Simulation summary

Compound; Symmetry; System; Method; Remark; Result
elementary step (CH3)3CNH2* → (CH3)3CNH* + H* on Cl-covered Mo(110) with 8.0 preadsorbed Cl atoms per nm²; -; 1.12 nm² cell; RPBE//rev-vdW-DF2; "the layer rearranges into a higher form than its reference, and a lower one may exist; the reactant is unbound in this method, so this means little"; forward activation barrier from the adsorbed reactant 1.58 eV
amorphous InGaZnO4 of low density (5.24 g/cm³); -; "O atom (bonded to 2 In and 1 Ga; 3.35 Å from the defect) at an O vacancy holding two H (charge 0; as two H on metals; the missing O was bonded to 1 In, 1 Ga and 1 Zn; nearest metals Ga at 1.7 Å, Zn at 2.0 Å, In at 2.6 Å, Zn at 3.0 Å and In at 3.6 Å)"; LAK on r²SCAN geometries; "such values missed their lab check; a learned potential made the glass; includes a lasting rearrangement of the glass"; ¹⁷O quadrupolar coupling constant C_Q 4.19 MHz
TiO–CH3CH(CH3)O bond cleavage in adsorbed TiO(CH3CH(CH3)O), leaving TiO* and CH3CH(CH3)O*, on the N/Ti-terminated (100) surface of TiN; -; -; harmonic transition-state theory on rev-vdW-DF2; this method missed its lab check on barriers; "log10 k_fwd (s⁻¹) at 200 °C -6.8; log10 k_fwd (s⁻¹) at 300 °C -3.4; log10 k_fwd (s⁻¹) at 400 °C -1.0; log10 of the reverse rate coefficient in s⁻¹ per surface site at 300 °C, for unit coverages of the reacting species 8.7"
vacuum-separated Hf0.5Zr0.5O2 (111) slab containing 6 cation layers and constructed from the monoclinic structure (space group P21/c); -; Hf and Zr in alternate planes, bare, doped with 1 Sr for Hf and 1 O vacancy per 49 Å² cell, dopants in the outermost cation layer; r²SCAN on r²SCAN+rVV10 geometries; the same calculation in r2SCAN+rVV10 missed its lab check; ΔE_seg from the slab center, negative if favorable -2.161 eV per Sr
transition state of the gas-phase ligand exchange NbCp(CO)4 + Al(CH3)3 → Nb(CH3)(CO)4 + Al(CH3)2Cp; -; singlet path; ωB97X-D3(BJ); -; "Al···C separation in the nascent bond 2.29 Å; Mayer bond order of the forming Al-C bond 1.93"
tetragonal TiSrO3; -; titanium-site silver, net spin 1 μB at charge -2 and 0 μB at charge -3; DD-r²SCAN; "depends on the cell's size; may include a distortion of the host itself; such values missed their lab check"; "vertical emission energy for radiative electron capture at charge state -2 0.29 eV; vertical absorption energy for exciting an electron from the defect at charge -3 to the conduction band 2.36 eV; vertical luminescence energy for valence-band hole capture, initial defect charge -3 1.39 eV; E_opt (vertical), hole photoionization to the valence band from charge -2 3.46 eV"
adsorbate-free β-Si3N4(0001) surface; -; "band of the antisymmetric C-H stretch of CH3 bonded to N (the 2nd highest in wavenumber of 3 such; one mode per cell) at the reacting site after the step SiMe3(NMe2) → SiMe3* + NMe2*, 1.5 nm² cell"; DFT-PBEsol; "such values missed their lab check in r2SCAN+rVV10; the product may have lower forms"; harmonic normal-mode frequency 2988 cm-1
amorphous SiOCN containing 11 atomic percent hydrogen (modeled as Si40O40N18C10H14); -; reaction Si-N + H2S → Si-SH + H-N of one molecule with one Si-N bond, at the bond with the lowest transition state found; r²SCAN+rVV10; "barely checked against measurements; the glass is a bond-switching model; probably about 0.2 eV too low, to judge by coupled cluster on molecules; the attacked bond doesn't fully break"; ΔE‡ relative to the molecule's lowest minimum beside the bond 0.68 eV
reaction WOF4(g) + 5 SiH3N(CH3)2(g) → WSi2(s) + 5 CH3NCH2(g) + 2 SiF2(g) + SiO(g) + 10 H2(g); -; -; CCSD(T) with measured sublimation enthalpies and rev-vdW-DF2's formation energy of the solid; -; change in enthalpy on reaction, ΔH, at 298 K 5.86 eV
wurtzite Zn0.67Mg0.33O doped with Ce (4.17% of cation sites), charge-compensated by cation vacancies (4.17% of cation sites); -; stress-free, one quasi-random Zn28Mg16Ce2O48 cell, uniform polarization reversal through the layered hexagonal structure; HSE06 on r²SCAN+rVV10 geometries; not checked against measurements; polarization switching barrier 50.6 meV per formula unit
ordered Hf0.5Zr0.5O2; #7; pair made of hafnium-site strontium and hafnium-site strontium, an ordered alloy, in its lowest form at each charge; DFT-r2SCAN; not checked against measurements; "lowest of the three principal elastic dipole components, charge -2, Fermi level pinned to the VBM (positive = lattice dilation) 29.5 eV; second-largest principal value of the elastic dipole tensor Pij at q = -2 with the Fermi level at the valence band edge (positive sign for expansion) 39.3 eV; P1 in the -2 charge state for EF = Ev (elastic dipole principal values ordered P1 ≥ P2 ≥ P3, positive for dilatation of the crystal) 42.6 eV"
the gas-phase dissociative ionization e⁻ + Fe(C6H6)(C4H6) → Fe(C4H6)⁺ + C6H6 + 2 e⁻; -; ligand: butadiene; PBE0-D3(BJ)//ωB97X-D3(BJ); "not checked against measurements; the double hybrid and the other functionals disagree"; thermodynamic threshold energy at 0 K 7.90 eV
an extra Sc atom in organosilicate glass (SiCOH) with one methyl group to three Si; -; charge +1, Fermi level at mid-gap, mean over cells' lowest sites; PBEsol on r²SCAN geometries; "not checked against measurements; the glass is a bond-switching model"; "incorporation energy with respect to bulk Sc -0.44 eV; incorporation energy relative to an isolated Sc atom -4.98 eV"
inward O diffusion step at the CoSi(100) surface terminated by Co and Si; -; the most weakly bound atom of an adsorbed layer of 10.3 O atoms/nm² (8 per cell), with the others left on the surface, from its most stable site up to 2.15 Å deep to that 2.15 to 4.3 Å deep; rev-vdW-DF2; "not checked against measurements; not the effective barrier, as the route passes a lower minimum that would trap the atom"; energy of the saddle point relative to the starting site, without zero-point energy 2.34 eV
unmodified ruthenium (0001); -; ordered monolayer of the phosphonic acid C10H6F17O3P (R-PO(OH)2 → RPO3H* + ½ H2, R = 1H,1H,2H,2H-perfluorodecyl), 2.27 molecules per nm², 1 per cell; optB88-vdW on rev-vdW-DF2 geometries; "not checked against measurements; noisy by about 0.05 eV"; work function Φ of the uncoated substrate 5.32 eV
4H-SiC; #186; pair made of silicon-site magnesium and silicon-site titanium, on the quasi-cubic site of Si and the quasi-cubic site of Si, net spin 1 μB at charge -1 and 0 μB at charge -2; DFT-HSE06; -; "(-/2-) charge transition level above the VBM 1.10 eV; (-/2-) charge transition level below the CBM 2.04 eV"
amorphous indium zinc oxide with an atomic In:Zn ratio of 5:1; -; O atom (bonded to 3 In and 1 Zn at 2.02 to 2.44 Å), defect-free, quenched sample 7; DFT-r2SCAN; "such values missed their lab check; a learned potential made the glass; the sign means little, as η is near 1"; "¹⁷O quadrupolar coupling constant C_Q -2.87 MHz; quadrupole asymmetry parameter η 0.96"
TS1 (aqueous Si–Ge cleavage by HF2⁻, SiH2(GeH3)-GeH3 cluster model of SiGe); -; "6 further explicit waters, etchant at 1 mol/L, associative path; at this point: Si-F forms"; B3LYP-D4/C-PCM; -; "r(Si–Ge_leaving) 2.387 Å; abs(ν_imag) 117 cm-1; interatomic distance r(Si-F) for the developing bond 2.158 Å; angle between the incoming and leaving groups at the reaction center 86 degrees"
W on Ga's site with added F near the interface of amorphous HfO2 on amorphous InGaZnO4; -; 6.1 Å into the amorphous InGaZnO4 from interface 1; DFT-HSE06; "one site in one model; shallow levels aren't counted; includes a wider rearrangement of the stack"; Fermi-level-independent charge state in the band gap of amorphous InGaZnO4 2 e
bilayer GaSe-type In2SeTe, AbbA CbbC stacking, top layer flipped relative to the bottom one so that Se faces Se, top layer Se-In-In-Te from the bottom; -; sites lettered from the bottom, anions in capitals; r²SCAN+rVV10; not checked against measurements; "valence band edge vs. the vacuum level above the top surface (at 0.12 of the way along Γ→K) -5.431 eV; projected weight of the highest-energy valence band state on layer 1 from the bottom 50 %; projected weight of the highest-energy valence band state on layer 2 from the bottom 50 %; E_CBM at Γ w.r.t. the vacuum above the top surface -4.251 eV; layer-projected weight of the conduction band minimum (CBM) on layer 1 from the bottom 50 %; layer-projected weight of the conduction band minimum (CBM) on layer 2 from the bottom 50 %"
InAl3As4; P-43m; Bi on Al's site, an ordered alloy; DFT-HSE06; -; emission bandwidth at room temperature for electron capture by a center of charge +1 0.22 eV
diamond cubic Si; Fd-3m; Au on Si's site next to interstitial vanadium (V, which isn't a vacancy), in its lowest form at each charge; DD-r²SCAN; the spin is unsure; "(+/0) charge transition level above the VBM 0.28 eV; dε(+1/0)/dP, referenced to the VBM -5 meV/GPa; pressure dependence of the (+1/0) level depth below EC, d(EC − ET)/dP -12 meV/GPa"
α-cristobalite SiO2(101) surface with 4.9 single silanol groups per nm²; -; "band of the antisymmetric Si-C stretch of CH3 bonded to Si (mixed with the rock of CH3 bonded to Si; one mode per cell) at the reacting site before the step O-SiMe3* + MgCp2 → O-Mg(C5H5)* + Si(C5H5)Me3 (earlier: SiMe3(NMe2) binds at O-H and loses NMe2 as HNMe2), 1.6 nm² cell"; r²SCAN+rVV10; "such values missed their lab check in r2SCAN+rVV10; less sure, as it couples to atoms that were held"; "harmonic normal-mode frequency 694 cm-1; harmonic frequency ω of the deuterated analog (D for H) 558 cm-1"
amorphous In-Zn oxide (In:Zn = 2:1); -; "H atom (neighbours In at 1.82 Å (which has 4 O), In at 1.89 Å (3 O); nearest O at 2.65 and 2.82 Å) at an O vacancy holding two H (charge 0; as two H on metals; the missing O was bonded to 4 In; nearest metals In at 1.7 Å, In at 2.4 Å, In at 2.4 Å, In at 2.8 Å and Zn at 3.7 Å)"; DFT-r2SCAN; "such values missed their lab check, which had only other elements; a learned potential made the glass; includes a lasting rearrangement of the glass"; "²H quadrupole coupling constant C_Q 0.060 MHz; quadrupole asymmetry parameter η 0.29"